the gas-phase dissociative ionization e⁻ + SiH3(nBu) → SiH2(nBu) + H⁺ + 2 e⁻ / ωB97M-V//ωB97X-D3(BJ) (remark: not checked against measurements) / thermochemical threshold at 0 K: 17.43 eV
diamond cubic silicon [#227], hydrogen-germanium pair (H$_{i}$–Ge$_{Si}$), +1 charge state, symmetry close to C3v / r²SCAN (remark: the structure may be metastable in r2SCAN) / H-Si bond distance at the defect in the 64-site cell with one k-point: 1.551 Å / total magnetic moment (spin contribution): 0 μB
isolated system of one neutral lithium atom and one neutral osmium atom, lowest-energy state found, with respect to the isolated atoms / scalar-relativistic LDA (remark: not checked against measurements) / V(r = 0.125 Å): 9472.8 eV / V(r = 0.15 Å): 6738.6 eV / V(r = 0.2 Å): 3717.6 eV / V(r = 0.25 Å): 2259.2 eV / V(r = 0.3 Å): 1476.7 eV / V(r = 0.35 Å): 1009.0 eV
gas-phase reaction SnCp2 + H2O → SnCp(OH) + CpH / transition-state theory on ωB97M(2)//PBE0-D3(BJ) (remark: not checked against measurements; the barrier from the reactants' complex may be much higher) / log10 of the rate per molecule in s⁻¹ at a co-reactant partial pressure of 100 Pa and 200 °C: -3.2 / log10 of the rate per molecule in s⁻¹ at a co-reactant partial pressure of 100 Pa and 300 °C: -2.1 / log10 of the rate per molecule in s⁻¹ at a co-reactant partial pressure of 100 Pa and 400 °C: -1.4